Calculated properties

Ti<sub>5</sub>Si (Cmmm) by r²SCAN → formation enthalpy -0.29 eV per atom